First-principles data

## Cs3AgAuI [C2/c]
DFT (r2SCAN) results
mixing energy relative to Cs3Au2I and Cs3Ag2I in the C2/c structure: 0.906 meV/atom